Simulation summary

| compound | symmetry | system | method | remark | result |
|---|---|---|---|---|---|
| S1 Sc1 Se1 | P-1 | - | SevenNet-l3i5 (machine-learned potential) | without LO-TO splitting | maximum zone-center phonon frequency (no LO-TO splitting) 283 1/cm |
| Hf5 N3 Ti2 | R-3m | - | PET-OMat-S (machine-learned potential) | - | volume 15 Å^3/atom |
| β-O | R-3m | -2% biaxial strain in the (0001) plane | LDA | - | total magnetic moment per atom 1.0 μ_B/atom |
| Pt1 Rh2 Zr3 | P4/mmm | - | r2SCAN | doubtful | density of states N(E) averaged over approximately EF ± 0.2 eV 0.981 states/eV per atom |
| Al1 Ba2 O4 | I4/mmm | - | PBEsol | - | C33 158.5 GPa; C44 39.01 GPa; isotropic Poisson ratio (VRH) 0.308; longitudinal acoustic velocity (polycrystalline average) 5.101 km/s; transverse wave speed cT in a polycrystalline solid 2.685 km/s; Debye temperature derived from elastic moduli 368.4 K |
| C4 Te6 | P2_1/c | at 8 GPa | r2SCAN+D3(BJ) | - | volume 21 Å^3/atom |
| Cr2FeN | P63/mmc | - | r2SCAN | - | lowest q = 0 optical phonon frequency ν_opt (minus sign if imaginary) 71.86 1/cm |
| Ir5CoAl4 | P4/mmm | at 20 GPa | PET-OMat-S (machine-learned potential) | - | volume 13 Å^3/atom |
| F1 O4 Se1 Tl3 | I4/mcm | - | PBEsol | - | theoretical energy band gap 2.7 eV |
| Sn2Pb3Se2Te3 | Imm2 | - | PBEsol | - | mass density 7.610 g/cm³; mean nearest-neighbour distance 3.066 Å; cell parameter a 4.408 Å; unit cell dimension b 6.273 Å; unit-cell parameter c 22.09 Å; mean distance d_avg of the 6 nearest atoms from the Pb site 3.137 Å |
| MnAl2 | P4/mmm | on the lattice of MnGa2 | r2SCAN | - | B0 89 GPa |
| ordered LuAs0.125P0.375Sb0.5 | I4/mmm | on the lattice of Sc8AsP3Sb4 | vdW-DF-C09 | - | density of states N(E) averaged over approximately EF ± 0.4 eV 0.137 states/eV per atom |
| Co2PtNi | P4/mmm | -2.4% biaxial strain in the (001) plane | PBEsol | - | density of states N(E) averaged over approximately EF ± 0.2 eV 0.983 states/eV per atom; average Fermi velocity 3.458 10⁵ m/s; spin polarisation of the electronic states near the Fermi level -59.51 %; maximum atom-resolved spin moment 1.741 Bohr magnetons; average in-plane stress (σxx + σyy)/2 (tensile > 0) -9.591 GPa |
| BaTa2Sb2O11 | Cm | - | r2SCAN | doubtful | direction-averaged hole mass mh (harmonic mean) 5.976 m_0 |
| Hg1 Se1 Sn1 Te1 | P6_3mc | - | r2SCAN+rVV10 | - | volume 33 Å^3/atom |
| Co16 Fe1 Mn1 | C2/m | - | PBEsol | - | volume 11 Å^3/atom |